Ba1 Ce1 Ni1 S3 [Cmcm] by DFT (r2SCAN) → hole effective mass along [100] 1.4 m_e, effective hole mass along the crystallographic c axis 3.5 m_e, hole effective mass along the b axis 9.1 m_e
Ca1 Ir1 Si2 Zn1 [I$\bar{4}$m2] by DFT (r2SCAN) → DOS at E$_F$ with SOC 0.46 per eV per atom, SOC-corrected cohesive energy 4.45 eV per atom
LaTa2Ru3 [P4/mmm] by DFT (r2SCAN) → optical dielectric constant (real part, 633 nm) 8.2, Im(ε) at 633 nm 30
CsB$_5$O$_6$(OH)$_4$·2H$_2$O [C2/c] by r2SCAN+rVV10 shifted to the HSE06 gap → E$_{onset}$ (direct absorption, α = 1/μm) 8.28 eV, theoretical offset of the absorption onset above the band gap 0.65 eV, E$_{onset}$ (direct absorption, α = 10/μm) 9.41 eV, direct absorption coefficient at 589 nm 0.00 per μm, photovoltaic efficiency limit of a 0.5 μm film from direct optical transitions 0.0 %
Al7 Mg1 Sr2 [P$\bar{4}$m2] by DFT (r2SCAN) → shear modulus 38.4 GPa, modulus of elasticity in tension 93.3 GPa, Poisson ratio (ν) 0.21, calculated density 2.82 g/cm^3, bulk modulus (K) 54.1 GPa, universal anisotropy index A^U 0.15
ordered CaIn$_{0.75}$Ga$_{0.25}$ [P4/mmm] by DFT (r2SCAN) → shear modulus 23.6 GPa, modulus of elasticity in tension 58.9 GPa, Poisson ratio (ν) 0.25, calculated density 4.37 g/cm^3, bulk modulus (K) 38.6 GPa, universal anisotropy index A^U 2.7
Cu1 Ni1 S3 Sb1 [P2$_1$2$_1$2$_1$] by hybrid DFT (HSE06) → theoretical energy gap 1.42 eV
La5 Sc1 [Cmmm] by DFT (r2SCAN) → μ_0M_s 0.057 T, spin polarisation P(E$_F$) 12 %
Au1 Cu2 Pd1 [I4/mmm] by DFT (r2SCAN) → number of 4d electrons per palladium atom in filled states 9.5, occupied Pd 4d band center relative to the Fermi level -2.67 eV, number of 3d electrons per copper atom in filled states 9.8, occupied Cu 3d band center relative to the Fermi level -2.29 eV, number of 5d electrons per gold atom in filled states 9.7, occupied Au 5d band center relative to the Fermi level -4.75 eV
Y2IrAgGa4 [Amm2] by DFT (r2SCAN) → avg. Bader charge (Y) 1.68 e, avg. Bader charge (Ir) -1.65 e, avg. Bader charge (Ag) -0.94 e, avg. Bader charge (Ga) -0.19 e
Li3 Ni1 O6 Tl2 [C2/m] by r2SCAN+U → absolute local spin moment on Ni including SOC 0.99 μB
Cs3HICl [P21/m] by r2SCAN+rVV10 → magnitude of the I quadrupole coupling constant 27.2 MHz, highest NQR transition frequency for I 7.98 MHz, V$_{zz}$ at the Cl nucleus -0.56 ×10²¹ V/m², EFG asymmetry (Cl) 0.20, magnitude of the Cl quadrupole coupling constant 1.10 MHz, highest NQR transition frequency for Cl 0.556 MHz